Simulation summary

CoSi in P2_13, magnesium dopant on a silicon site / r²SCAN / relaxation volume (216-site supercell): 5.2 Å³ / distance from the defect atom to the nearest Co atom: 2.40 Å / Bader charge of the Mg defect atom: 1.60 e
amorphous In-Ga-Zn oxide (In:Ga:Zn = 1:2:1), Ga atom (neighbours O at 1.84, 1.87 and 1.95 Å; nearest metal Zn at 2.94 Å; 1.9 Å from the defect) with the most spin in its sphere at an O vacancy (charge +1; the missing O was bonded to 3 Ga; nearest metals Ga at 1.8 Å, Ga at 1.9 Å, Ga at 2.1 Å, Zn at 2.7 Å and Ga at 3.6 Å) / r²SCAN (remark: not checked against measurements; a learned potential made the glass; this method's Ga and In couplings were 30 to 70% too small in two measured radicals; the isotropic part lacks core polarization; this form is never the stable one in HSE06) / isotropic ⁶⁹Ga hyperfine coupling: 2720 MHz / principal ⁶⁹Ga hyperfine value (smallest in size): 2639 MHz / principal ⁶⁹Ga hyperfine value (middle in size): 2642 MHz / principal ⁶⁹Ga hyperfine value (largest in size): 2879 MHz
Si, sodium–aluminum complex (Na_{i}–Al_{Si}), minimum-energy configuration at every charge state / DD-r²SCAN / relaxation volume (charge 0): 18.9 Å³ / slope of the formation energy with tensile biaxial strain in the (001) plane (charge 0): -147 meV/% / slope of the formation energy with tensile strain under uniaxial stress along [110] (charge 0, minimum over orientations): -73 meV/% / slope of the formation energy with tensile strain under uniaxial stress along [110] (charge 0, maximum over orientations): -65 meV/%
atomic F adsorbed on fluorinated α-Al2O3(1-102), with 8.2 terminal F and 8.2 bridging F per nm², coverage 0.82 per nm² / r²SCAN+rVV10 (remark: the gap nearly closes, so it's sensitive to the cell and method; the clean slab may have lower forms; the surface is metastable, as it has a lower form; a bond of the surface opens) / deformation energy of the surface: 2.63 eV / interaction energy of the deformed adsorbate and surface: -5.02 eV / nonlocal dispersion term of the adsorption energy: -0.01 eV / zero-point energy change on adsorption: 0.06 eV / highest harmonic wavenumber of the adsorbate: 881 cm-1
gas-phase dissociative ionization e⁻ + BiMe → Bi⁺ + CH3 + 2 e⁻ / B2GP-PLYP-D3(BJ)//ωB97X-D3(BJ) (remark: not checked against measurements; an atom's spin-orbit lowering may be too small) / thermochemical threshold energy at 0 K: 8.97 eV
gaseous GeCl(NMe2)2, name: chlorobis(dimethylamido)germanium / binary-encounter-Bethe (BEB) theory on Hartree-Fock orbitals with an ωB97M-V threshold (remark: not checked against measurements; its ionization threshold is unsure) / peak total electron-impact ionization cross section: 21.4 Å² / electron energy at the peak of the ionization cross section: 74 eV
beta-Si3N4 in P6_3/m, phosphorus–boron complex (P_{Si}–B_{Si}), charge 0, C1 symmetry, local vibrational mode: the 2nd highest of 6, mostly of atoms other than the defect's P and B, in a phonon gap / RPBE at r²SCAN's lattice (remark: its lab check passed, but had no case like this) / harmonic wavenumber: 819 cm-1
reaction CuI* + Al* → AlI* + Cu* on Cu(111) / non-spin-polarized r²SCAN+rVV10//rev-vdW-DF2 (remark: the same calculation in rev-vdW-DF2 missed its lab check; these minima needn't be the lowest) / forward barrier from the local minimum just before the transition state: 0.437 eV / reverse barrier from the local minimum just after the transition state: 0.037 eV
(-111)-oriented monoclinic HfO2 after surface hydroxylation (2.3 × 10¹⁴ terminal and 2.3 × 10¹⁴ bridging OH groups/cm²), surface Hf atom (bonded to 6 O and H, and to C of the adsorbate; 1.6 Å below the adsorbate-free surface's top heavy atom) beside intact adsorbed ZnEt2, at a coverage of 0.76/nm² / PBEsol ΔSCF on r²SCAN+rVV10 geometries (remark: its lab check passed, but had no case like this; less sure for a transition metal in a compound) / core-level Hf 4f7/2 binding-energy shift (relative to the substrate's own line): 0.07 eV
a-InGaZnO4 (6.9 OH/nm²), reaction O-H* + Hf(NMe2)4 → O-Hf(NMe2)3* + HNMe2 (Hf(NMe2)4 = tetrakis(dimethylamido)hafnium) at a full inhibitor layer of butanethiol (bound by BuSH + OH* → C4H9S* + H2O; 5.2 per nm²), less one molecule per cell,, 1.16 nm² surface unit cell, gas-phase pressure of 10 Pa / transition-state theory on optB88-vdW//r²SCAN+rVV10 (remark: not checked against measurements; a surface atom is drawn up, over an unknown barrier; an unconfirmed saddle; one patch of a glass that a learned potential made; the slab has a lower form; with estimated vibrations) / log10 of the net rate per site in s⁻¹, ignoring competing reactions (150 °C): -12.2 / log10 of the net rate per site in s⁻¹, ignoring competing reactions (250 °C): -10.9 / log10 of the net rate per site in s⁻¹, ignoring competing reactions (350 °C): -10.0
the gas-phase dissociation TiF4(thf) → TiF4 + THF, thf: tetrahydrofuran / B2GP-PLYP-D3(BJ)//ωB97X-D3(BJ) (remark: not checked against measurements) / bond dissociation energy at 0 K: 0.78 eV
O3 precursor or reactant on a fluorinated hexagonal wurtzite ZnO(10-10) surface with 11.9 fluorine atoms per nm², coverage 0.75 × 10¹⁴ cm⁻², molecular state / ωB97M-V//r²SCAN+rVV10 (remark: not checked against measurements; the surface is metastable, as it has a lower form) / adsorption energy (negative if bound): -0.31 eV
polar orthorhombic (Pca21) Hf0.5Zr0.5O2 with B on 12.5% of the cation sites and compensating vacancies on 3.12% of the O sites, stress-free, one quasi-random Hf14Zr14B4O62 cell, single domain, axis 1 the long one and 3 along the polarization as counted from fluorite / r²SCAN+rVV10 (remark: not checked against measurements) / elastic constant C44: 64 GPa / elastic constant C55: 62 GPa / elastic constant C66: 71 GPa
a-InGaO (In:Ga = 1:1), Ga atom (neighbours O at 1.81, 1.82 and 1.87 Å; nearest metal Ga at 3.12 Å; 1.87 Å from the defect) at an O vacancy (charge +1; the missing O was bonded to 1 In and 2 Ga; nearest metals Ga at 1.8 Å, Ga at 1.9 Å, In at 2.3 Å, In at 3.5 Å and Ga at 3.6 Å) / r²SCAN (remark: not checked against measurements; a learned potential made the glass; this method's Ga and In couplings were 30 to 70% too small in two measured radicals; the isotropic part lacks core polarization; this form is never the stable one in HSE06) / isotropic ⁶⁹Ga hyperfine coupling: 517 MHz / principal ⁶⁹Ga hyperfine value (smallest in size): 477 MHz / principal ⁶⁹Ga hyperfine value (middle in size): 484 MHz / principal ⁶⁹Ga hyperfine value (largest in size): 591 MHz
native copper oxide modeled as Cu2O(100) with 5.6 bridging OH nm⁻², H2O adsorbed on a full inhibitor layer of bis(dimethylamino)dimethylsilane (bound by SiMe2(NMe2)2 + H* → SiC4H12N* + C2H7N; 1.4 per nm²), in-plane cell area 1.43 nm² / r²SCAN+rVV10 / change in the cell's dipole moment on adsorption (positive if its positive end points outward): -0.13 e Å / zero-point correction to the adsorption energy: 0.11 eV / harmonic entropy of adsorption (250 °C, 1 bar): -144 J/(mol K)
P substitutional at the Sn site of freestanding single-layer 1T-SnS2 / dielectric-dependent range-separated hybrid r²SCAN (remark: such values missed their lab check) / transition level above valence band (+1/0): 1.94 eV / transition level below conduction band (+1/0): 1.64 eV / transition level relative to the vacuum level (+1/0): -6.08 eV / transition level above valence band (0/-1): 2.41 eV / transition level below conduction band (0/-1): 1.17 eV / transition level relative to the vacuum level (0/-1): -5.62 eV